Compound, System, Method, Remark, Initial-state O 1s binding-energy shift (relative to its element's mean in the defect-free film) [eV], Initial-state O 1s binding-energy shift (relative to the same atom without the defect) [eV]
amorphous InGaZnO4, "O atom (bonded to 2 In, 1 Ga and 1 Zn; 2.42 Å from the defect) at interstitial H (charge +1; as a hydroxyl; nearest metals Zn at 2.3 Å, In at 2.5 Å, Zn at 2.6 Å, Ga at 2.6 Å and Zn at 2.8 Å)", r2SCAN, "not checked against measurements; a learned potential made the glass; without the cell's charged background, about 0.2 eV higher per unit of positive charge; with the core hole its sign may differ", 0.59, -0.18
amorphous InGaZnO_x (In/Ga/Zn molar ratio 1/1/4), "O atom (bonded to 1 In, 1 Ga and 1 Zn; 2.81 Å from the defect) at interstitial H (charge -1; as H on metal; nearest metals Ga at 1.6 Å, In at 2.2 Å, Zn at 2.5 Å, In at 3.4 Å and Ga at 3.5 Å)", r2SCAN, "not checked against measurements; a learned potential made the glass; usually not the lowest form at this charge; includes a lasting rearrangement of the glass; without the cell's charged background, about 0.2 eV higher per unit of positive charge; with the core hole its sign may differ", -0.28, 0.04
amorphous In-Ga oxide (In:Ga = 2:1), "O atom (neighbours Ga at 1.89 Å (which has 4 O), In at 2.07 Å (4 O), In at 2.13 Å (5 O); 2.08 Å from the defect) at an O vacancy holding one H (charge +1; as H on metal; the missing O was bonded to 3 In and 1 Ga; nearest metals In at 2.1 Å, Ga at 2.1 Å, In at 2.4 Å, In at 2.6 Å and In at 3.3 Å)", r2SCAN, "not checked against measurements; a learned potential made the glass; without the cell's charged background, about 0.2 eV higher per unit of positive charge; with the core hole its sign may differ", 0.43, 0.68
"indium zinc oxide (amorphous, 1 In per 1 Zn)", "O atom (bonded to 1 In and 3 Zn; 3.09 Å from the defect) at an O vacancy holding one H (charge +1; as H on metal; the missing O was bonded to 4 In; nearest metals In at 2.1 Å, In at 2.2 Å, In at 2.8 Å, Zn at 3.2 Å and In at 3.2 Å)", r2SCAN, "not checked against measurements; a learned potential made the glass; includes a lasting rearrangement of the glass; without the cell's charged background, about 0.2 eV higher per unit of positive charge; with the core hole its sign may differ", -0.01, -0.13
amorphous In2O3, "O atom (bonded to 4 In; 3.93 Å from the defect) at interstitial H (charge +1; as a hydroxyl; nearest metals In at 2.5 Å, In at 2.5 Å, In at 2.7 Å, In at 2.8 Å and In at 2.9 Å)", r2SCAN, "not checked against measurements; a learned potential made the glass; without the cell's charged background, about 0.2 eV higher per unit of positive charge; with the core hole its sign may differ", 0.63, 0.12
amorphous InGaZnO_x (In/Ga/Zn molar ratio 3/1/2), "O atom (bonded to 2 In and 2 Zn; 2.58 Å from the defect) at an O vacancy holding one H (charge -1; as H on metal; the missing O was bonded to 3 In and 1 Zn; nearest metals In at 1.7 Å, In at 2.1 Å, In at 2.5 Å, In at 2.7 Å and Zn at 3.7 Å)", r2SCAN, "not checked against measurements; a learned potential made the glass; it may ionize in a larger cell; metals trap two of the electrons, and in HSE06 such forms are almost never as stable as charge +1; without the cell's charged background, about 0.2 eV higher per unit of positive charge; with the core hole its sign may differ", 0.07, 0.04
amorphous In-Ga-Zn oxide (In:Ga:Zn = 10:1:1), "O atom (bonded to 4 In; 2.49 Å from the defect) at an O vacancy (charge +2; the missing O was bonded to 3 In; nearest metals In at 2.1 Å, In at 2.3 Å, In at 2.5 Å, In at 2.9 Å and In at 3.4 Å)", r2SCAN, "not checked against measurements; a learned potential made the glass; without the cell's charged background, about 0.2 eV higher per unit of positive charge; with the core hole its sign may differ", 0.52, 0.61
amorphous InGaZnO_x (In/Ga/Zn molar ratio 1/3/2), "O atom (bonded to 1 In, 1 Ga and 1 Zn; 3.94 Å from the defect) at interstitial H (charge -1; as a hydroxyl; nearest metals Zn at 2.2 Å, Ga at 2.5 Å, Ga at 2.7 Å, In at 2.8 Å and Ga at 3.0 Å)", r2SCAN, "not checked against measurements; a learned potential made the glass; it may ionize in a larger cell; metals trap two of the electrons, and in HSE06 such forms are almost never as stable as charge +1; includes a lasting rearrangement of the glass; without the cell's charged background, about 0.2 eV higher per unit of positive charge; with the core hole its sign may differ", -0.65, 0.19
amorphous InGaZnO_x (In/Ga/Zn molar ratio 2/1/2), "O atom (bonded to 2 In and 2 Zn; to 3 In and 1 Zn without the defect; 2.55 Å from the defect) at interstitial H (charge -1; as H on metal; nearest metals In at 1.8 Å, Zn at 1.8 Å, In at 3.0 Å, Zn at 3.1 Å and Zn at 3.2 Å)", r2SCAN, "not checked against measurements; a learned potential made the glass; usually not the lowest form at this charge; without the cell's charged background, about 0.2 eV higher per unit of positive charge; with the core hole its sign may differ", -0.01, 0.15
amorphous In-Ga-Zn oxide (In:Ga:Zn = 1:3:6), "O atom (bonded to 3 Zn; 2.84 Å from the defect) at an O vacancy holding two H (charge +2; as one H on metal and a hydroxyl; the missing O was bonded to 1 Ga and 3 Zn; nearest metals Ga at 1.8 Å, Zn at 2.1 Å, Zn at 2.3 Å, Zn at 2.8 Å and Zn at 3.3 Å)", r2SCAN, "not checked against measurements; a learned potential made the glass; the structure isn't a minimum in HSE06; without the cell's charged background, about 0.2 eV higher per unit of positive charge; with the core hole its sign may differ", -0.34, -0.02
amorphous InGaZnO_x (In/Ga/Zn molar ratio 1/1/2), "O atom (bonded to 3 In and 1 Zn; 2.73 Å from the defect) at an O vacancy holding one H (charge -1; as H on metal; the missing O was bonded to 3 In and 1 Zn; nearest metals Zn at 1.9 Å, In at 2.2 Å, In at 2.6 Å, In at 3.1 Å and Zn at 3.7 Å)", r2SCAN, "not checked against measurements; a learned potential made the glass; metals trap two of the electrons, and in HSE06 such forms are almost never as stable as charge +1; includes a lasting rearrangement of the glass; without the cell's charged background, about 0.2 eV higher per unit of positive charge; with the core hole its sign may differ", 0.01, 0.21
amorphous InGaZnO_x (In/Ga/Zn molar ratio 5/1/6), "O atom (bonded to 3 In and 1 Zn; to 4 In and 1 Zn without the defect; 1.99 Å from the defect) at an O vacancy (charge +2; the missing O was bonded to 4 In; nearest metals In at 1.7 Å, In at 2.1 Å, In at 2.3 Å, In at 2.5 Å and Zn at 3.2 Å)", r2SCAN, "not checked against measurements; a learned potential made the glass; includes a lasting rearrangement of the glass; without the cell's charged background, about 0.2 eV higher per unit of positive charge; with the core hole its sign may differ", 0.46, 0.65
amorphous Ga2O3, "O atom (bonded to 3 Ga; 2.88 Å from the defect) at interstitial H (charge -1; as H on metal; nearest metals Ga at 1.5 Å, Ga at 3.0 Å, Ga at 3.1 Å, Ga at 3.1 Å and Ga at 3.2 Å)", r2SCAN, "not checked against measurements; a learned potential made the glass; usually not the lowest form at this charge; without the cell's charged background, about 0.2 eV higher per unit of positive charge; with the core hole its sign may differ", 0.49, 0.05
amorphous Ga-Zn oxide (Ga:Zn = 1:2), "O atom (bonded to 2 Ga and 1 Zn; 2.91 Å from the defect) at an O vacancy holding one H (charge -1; as H on metal; the missing O was bonded to 2 Ga and 2 Zn; nearest metals Ga at 1.8 Å, Zn at 2.6 Å, Zn at 2.8 Å, Zn at 3.3 Å and Zn at 3.4 Å)", r2SCAN, "not checked against measurements; a learned potential made the glass; metals trap two of the electrons, and in HSE06 such forms are almost never as stable as charge +1; includes a lasting rearrangement of the glass; without the cell's charged background, about 0.2 eV higher per unit of positive charge; with the core hole its sign may differ", -0.20, -0.66
amorphous In-Ga-Zn oxide (In:Ga:Zn = 2:1:1), "O atom (bonded to 2 In and 1 Zn; 2.34 Å from the defect) at interstitial H (charge +1; as a hydroxyl; nearest metals Zn at 2.4 Å, Ga at 2.5 Å, In at 2.7 Å, Zn at 2.8 Å and Ga at 3.1 Å)", r2SCAN, "not checked against measurements; a learned potential made the glass; without the cell's charged background, about 0.2 eV higher per unit of positive charge; with the core hole its sign may differ", 0.03, 0.17
amorphous In-Ga-Zn oxide (In:Ga:Zn = 1:2:1), "O atom (bonded to 2 In and 2 Zn; 3.83 Å from the defect) at an O vacancy (charge +2; the missing O was bonded to 1 In and 2 Ga; nearest metals Ga at 2.1 Å, In at 2.4 Å, Ga at 2.5 Å, Ga at 3.2 Å and Ga at 3.4 Å)", r2SCAN, "not checked against measurements; a learned potential made the glass; without the cell's charged background, about 0.2 eV higher per unit of positive charge; with the core hole its sign may differ", 0.19, 0.17
amorphous In-Zn oxide (In:Zn = 2:1), "O atom (bonded to 3 In; 3.10 Å from the defect) at an O vacancy holding one H (charge -1; as H on metal; the missing O was bonded to 3 In and 1 Zn; nearest metals In at 1.8 Å, In at 2.0 Å, Zn at 2.1 Å, In at 3.2 Å and In at 3.4 Å)", r2SCAN, "not checked against measurements; a learned potential made the glass; it may ionize in a larger cell; metals trap two of the electrons, and in HSE06 such forms are almost never as stable as charge +1; includes a lasting rearrangement of the glass; without the cell's charged background, about 0.2 eV higher per unit of positive charge; with the core hole its sign may differ", -0.20, -0.01
amorphous InGaZnO_x (In/Ga/Zn molar ratio 3/2/1), "O atom (bonded to 2 In and 1 Ga; 3.09 Å from the defect) at an O vacancy (charge 0; the missing O was bonded to 2 In, 1 Ga and 1 Zn; nearest metals Zn at 1.7 Å, Ga at 1.7 Å, In at 2.6 Å, In at 3.0 Å and In at 3.7 Å)", r2SCAN, not checked against measurements; a learned potential made the glass; with the core hole its sign may differ, 0.25, 0.11
"indium zinc oxide (amorphous, 1 In per 3 Zn)", "O atom (bonded to 1 In and 3 Zn; 2.64 Å from the defect) at interstitial H (charge -1; as a hydroxyl; nearest metals Zn at 2.2 Å, Zn at 2.3 Å, In at 2.5 Å, In at 2.6 Å and In at 2.6 Å)", r2SCAN, "not checked against measurements; a learned potential made the glass; it may ionize in a larger cell; metals trap two of the electrons, and in HSE06 such forms are almost never as stable as charge +1; includes a lasting rearrangement of the glass; without the cell's charged background, about 0.2 eV higher per unit of positive charge; with the core hole its sign may differ", 0.28, -0.26
"indium gallium oxide (amorphous, 3 In per 1 Ga)", "O atom (bonded to 2 In and 1 Ga; 3.88 Å from the defect) at interstitial H (charge -1; as a hydroxyl; nearest metals In at 2.6 Å, In at 2.7 Å, In at 2.8 Å, In at 2.9 Å and In at 3.1 Å)", r2SCAN, "not checked against measurements; a learned potential made the glass; it may ionize in a larger cell; metals trap two of the electrons, and in HSE06 such forms are almost never as stable as charge +1; without the cell's charged background, about 0.2 eV higher per unit of positive charge; with the core hole its sign may differ", -0.39, 0.09
amorphous Ga-Zn oxide (Ga:Zn = 2:1), "O atom (bonded to 2 Ga and 2 Zn; 3.55 Å from the defect) at interstitial H (charge +1; as a hydroxyl; nearest metals Ga at 2.4 Å, Ga at 2.5 Å, Zn at 2.8 Å, Zn at 2.9 Å and Zn at 3.3 Å)", r2SCAN, "not checked against measurements; a learned potential made the glass; includes a lasting rearrangement of the glass; without the cell's charged background, about 0.2 eV higher per unit of positive charge; with the core hole its sign may differ", 0.49, -0.27
amorphous InGaZnO_x (In/Ga/Zn molar ratio 4/1/1), "O atom (bonded to 2 In and 2 Zn; 3.40 Å from the defect) at interstitial H (charge -1; as a hydroxyl; nearest metals Zn at 2.3 Å, Ga at 2.5 Å, In at 2.5 Å, Zn at 2.7 Å and Ga at 2.8 Å)", r2SCAN, "not checked against measurements; a learned potential made the glass; it may ionize in a larger cell; metals trap two of the electrons, and in HSE06 such forms are almost never as stable as charge +1; without the cell's charged background, about 0.2 eV higher per unit of positive charge; with the core hole its sign may differ", -0.24, -0.28
"gallium zinc oxide (amorphous, 1 Ga per 5 Zn)", "O atom (bonded to 4 Zn; 3.00 Å from the defect) at an O vacancy (charge 0; the missing O was bonded to 4 Zn; nearest metals Zn at 1.5 Å, Zn at 1.7 Å, Zn at 2.0 Å, Zn at 2.1 Å and Zn at 2.8 Å)", r2SCAN, not checked against measurements; a learned potential made the glass; with the core hole its sign may differ, 0.09, 0.13
amorphous InGaZnO_x (In/Ga/Zn molar ratio 2/3/1), "O atom (bonded to 2 Ga and 1 Zn; to 1 In, 2 Ga and 1 Zn without the defect; 3.46 Å from the defect) at interstitial H (charge -1; as a hydroxyl; nearest metals Zn at 2.5 Å, Ga at 2.5 Å, Ga at 2.6 Å, Ga at 2.8 Å and Ga at 3.2 Å)", r2SCAN, "not checked against measurements; a learned potential made the glass; metals trap two of the electrons, and in HSE06 such forms are almost never as stable as charge +1; without the cell's charged background, about 0.2 eV higher per unit of positive charge; with the core hole its sign may differ", -0.04, -0.13